crystal & symmetry & case & functional & remark & result \\
\hline
monoclinic MoPAs (110) surface & C2/m & 8.9 Å film & r2SCAN+SOC & - & density of states within about 0.2 eV of the Fermi level 0.484 states/eV per atom \\
tetragonal intermetallic Co4Pt4Ni & I4/mmm & - & vdW-DF-C09 & - & density of states within about 0.2 eV of the Fermi level 0.982 states/eV per atom; spin polarisation near the Fermi level -39.90 %; largest spin moment on one atom 1.758 μB \\
TiMo3 & Cmmm & - & BEEF-vdW & - & density of states within about 0.2 eV of the Fermi level 0.907 states/eV per atom; mean Fermi velocity 4.306 10⁵ m/s \\
rhombohedral tantalum cobalt nickel silicide TaCoNiSi3 (11-20) surface & R3m & 9.6 Å film & DFT-LDA & - & density of states within about 0.2 eV of the Fermi level 0.387 states/eV per atom \\
tetragonal CeRuAsO & P4/nmm & - & DFT-LDA & - & density of states within about 0.2 eV of the Fermi level 1.533 states/eV per atom; spin polarisation near the Fermi level 63.34 %; largest spin moment on one atom 0.543 μB \\
tetragonal intermetallic CaYRh2 (110) surface & P4/mmm & 4.8 Å film & HSE03 & - & density of states within about 0.2 eV of the Fermi level 0.417 states/eV per atom \\
monoclinic intermetallic Ti4TaMn (010) surface & C2/m & 6.6 Å film & GGA-PBEsol & - & density of states within about 0.2 eV of the Fermi level 1.477 states/eV per atom \\
Sc4Ir2Rh & R-3m & - & optB88-vdW & - & density of states within about 0.2 eV of the Fermi level 0.550 states/eV per atom \\
Pd8InSn2 & Immm & (001) surface, 18.2 Å film & N12 & doubtful & density of states within about 0.2 eV of the Fermi level 0.348 states/eV per atom \\
orthorhombic intermetallic SrCuZn2Ga & Imm2 & - & r2SCAN+D3(BJ)-ATM & - & density of states within about 0.2 eV of the Fermi level 0.468 states/eV per atom \\
orthorhombic palladium nickel boride PdNi2B (001) surface & Cmcm & 13.3 Å film & GGA-PBEsol & - & density of states within about 0.2 eV of the Fermi level 0.652 states/eV per atom \\
La2PdGa10 & - & (101) film, about 13 Å thick (on the ordered crystal's own axes), with Ge for the outermost Ga & r2SCAN meta-GGA & - & density of states within about 0.2 eV of the Fermi level 0.311 states/eV per atom \\
tetragonal intermetallic Mg2Pd3Zn & P4/mmm & - & r2SCAN meta-GGA & - & density of states within about 0.2 eV of the Fermi level 0.270 states/eV per atom \\
9R copper (0001) surface & - & 12.4 Å film & r2SCAN+D3(BJ) & - & density of states within about 0.2 eV of the Fermi level 0.305 states/eV per atom \\
tetragonal intermetallic Pt4Ag (110) surface & I4/m & 13.3 Å film & HISS+SOC & - & density of states within about 0.2 eV of the Fermi level 0.658 states/eV per atom \\
tetragonal intermetallic Sc3Zn2Ga (110) surface & P4/mmm & 4.7 Å film & HSEsol & - & density of states within about 0.2 eV of the Fermi level 0.790 states/eV per atom \\